a single Zn adatom on Cu(111) by transition-state theory on RPBE with r2SCAN+rVV10's prefactor (remark: the same calculation in r2SCAN+rVV10 missed its lab check on barriers; only a scale, as the barrier is under 3 kT) → rate per path of hopping in the easiest direction (25 °C) 2.9e+11 s⁻¹, rate per path of hopping in the easiest direction (100 °C) 4e+11 s⁻¹, rate per path of hopping in the easiest direction (250 °C) 6e+11 s⁻¹, rate per path of hopping in the easiest direction (400 °C) 7.5e+11 s⁻¹
a single Ag adatom on Rh(111) under 3% of biaxial compression by transition-state theory on PBEsol (remark: not checked against measurements; only a scale, as the barrier is under 3 kT) → rate per path of hopping in the easiest direction (100 °C) 1.1e+11 s⁻¹, rate per path of hopping in the easiest direction (250 °C) 2.2e+11 s⁻¹, rate per path of hopping in the easiest direction (400 °C) 3.3e+11 s⁻¹
Sb/WC(0001) (W-terminated, clean), single adatom by transition-state theory on r2SCAN+rVV10 (remark: this method missed its lab check on barriers) → rate per path of hopping in the easiest direction (25 °C) 19000 s⁻¹, rate per path of hopping in the easiest direction (100 °C) 730000 s⁻¹, rate per path of hopping in the easiest direction (250 °C) 4.7e+07 s⁻¹, rate per path of hopping in the easiest direction (400 °C) 4.8e+08 s⁻¹
a single Ni adatom on bare RuO2(110) by transition-state theory on r2SCAN+rVV10 with rev-vdW-DF2's prefactor (remark: this method missed its lab check on barriers; the slab's magnetism may be an artefact) → rate per path of hopping in the easiest direction (25 °C) 1.5e+07 s⁻¹, rate per path of hopping in the easiest direction (100 °C) 1.8e+08 s⁻¹, rate per path of hopping in the easiest direction (250 °C) 3.3e+09 s⁻¹, rate per path of hopping in the easiest direction (400 °C) 1.6e+10 s⁻¹
a single Au adatom on Ag(111) under 3% of biaxial tension by transition-state theory on r2SCAN+rVV10 (remark: not checked against measurements; only a scale, as the barrier is under 3 kT) → rate per path of hopping in the easiest direction (100 °C) 8.4e+10 s⁻¹, rate per path of hopping in the easiest direction (250 °C) 1.8e+11 s⁻¹, rate per path of hopping in the easiest direction (400 °C) 2.8e+11 s⁻¹
isolated Al adatom on strained Au(111) (in-plane εxx = εyy = −1.5%) by transition-state theory on r2SCAN+rVV10 (remark: not checked against measurements; only a scale, as the barrier is under 3 kT) → rate per path of hopping in the easiest direction (250 °C) 3.2e+11 s⁻¹, rate per path of hopping in the easiest direction (400 °C) 5.5e+11 s⁻¹
individual Na atom on the (100) surface of Pd by transition-state theory on RPBE with PBEsol's prefactor (remark: the same calculation in r2SCAN+rVV10 missed its lab check on barriers; the slab's magnetism may be an artefact; only a scale, as the barrier is under 3 kT) → rate per path of hopping in the easiest direction (400 °C) 1.8e+11 s⁻¹
H/NiAl(110) (single adatom, bare surface) by transition-state theory on RPBE with r2SCAN+rVV10's prefactor (remark: the same calculation in r2SCAN+rVV10 missed its lab check on barriers) → rate per path of hopping in the easiest direction (25 °C) 4.3e+09 s⁻¹, rate per path of hopping in the easiest direction (100 °C) 2.1e+10 s⁻¹, rate per path of hopping in the easiest direction (250 °C) 1.4e+11 s⁻¹, rate per path of hopping in the easiest direction (400 °C) 3.8e+11 s⁻¹